Computed values

Q: What does r2SCAN+rVV10 give for C28H26Mn2N4O10 (P-1)?
A: The average Bader charge of N is -1.36 e, the average Bader charge of H is 0.17 e, the average Bader charge of Mn is 1.54 e, the average Bader charge of C is 0.39 e and the average Bader charge of O is -1.29 e.

Task: estimate the DFT-r2SCAN result for ScHfCu6 (Pmm2).
Answer: average Bader charge of Sc 1.58 e, average Bader charge of Hf 1.59 e and average Bader charge of Cu -0.53 e

Q: What does r2SCAN+rVV10 give for TlInBr3 (P21/c)?
A: The average Bader charge of Tl is 0.71 e, the average Bader charge of In is 1.00 e and the average Bader charge of Br is -0.57 e.

Q: What does DFT-r2SCAN give for Ba2SrTi3O9 (Cmm2)?
A: The average Bader charge of Ba is 1.57 e, the average Bader charge of Sr is 1.64 e, the average Bader charge of Ti is 2.31 e and the average Bader charge of O is -1.30 e.

Task: estimate the DFT-r2SCAN result for Zn2PdF8 (C2/m).
Answer: average Bader charge of Zn 1.56 e, average Bader charge of Pd 1.92 e and average Bader charge of F -0.63 e

Task: estimate the r2SCAN+rVV10 result for Ba2Pd2Bi (Immm).
Answer: average Bader charge of Ba 1.20 e, average Bader charge of Pd -0.82 e and average Bader charge of Bi -0.75 e

Task: estimate the r2SCAN+rVV10 result for Sr4AsSe2Cl (I4/mmm).
Answer: average Bader charge of Sr 1.48 e, average Bader charge of As -2.01 e, average Bader charge of Se -1.52 e and average Bader charge of Cl -0.90 e

Task: estimate the DFT-r2SCAN result for Pd2Pt3Zn4 (P-3m1).
Answer: average Bader charge of Pd -0.24 e, average Bader charge of Pt -0.65 e and average Bader charge of Zn 0.61 e

Q: What does DFT-r2SCAN give for TlAgBeF4 (P21/m)?
A: The average Bader charge of Tl is 0.89 e, the average Bader charge of Ag is 0.76 e, the average Bader charge of Be is 1.78 e and the average Bader charge of F is -0.86 e.

Task: estimate the DFT-r2SCAN result for Ca3NiPd2Pt6 (R-3m).
Answer: average Bader charge of Ca 1.43 e, average Bader charge of Ni 0.13 e, average Bader charge of Pd -0.22 e and average Bader charge of Pt -0.66 e

Task: estimate the r2SCAN+rVV10 result for K3NaTh2Te6 (C2/m).
Answer: average Bader charge of K 0.80 e, average Bader charge of Na 0.86 e, average Bader charge of Th 2.06 e and average Bader charge of Te -1.23 e

Task: estimate the r2SCAN+U result for CaPuO2Br (P21/m).
Answer: average Bader charge of Ca 1.57 e, average Bader charge of Pu 2.00 e, average Bader charge of O -1.38 e and average Bader charge of Br -0.82 e

Q: What does DFT-r2SCAN give for Ca2IrPd3As4 (P-4m2)?
A: The average Bader charge of Ca is 1.46 e, the average Bader charge of Ir is -0.64 e, the average Bader charge of Pd is -0.44 e and the average Bader charge of As is -0.24 e.

Q: What does r2SCAN+rVV10 give for C8H4K2O4 (P21/c)?
A: The average Bader charge of K is 0.88 e, the average Bader charge of H is 0.06 e, the average Bader charge of C is 0.41 e and the average Bader charge of O is -1.31 e.

Q: What does DFT-r2SCAN give for Ni4PdPt (Pmmm)?
A: The average Bader charge of Ni is 0.22 e, the average Bader charge of Pd is -0.32 e and the average Bader charge of Pt is -0.55 e.

Task: estimate the DFT-r2SCAN result for AlCr4S8 (F-43m).
Answer: average Bader charge of Al 2.34 e, average Bader charge of Cr 1.41 e and average Bader charge of S -1.00 e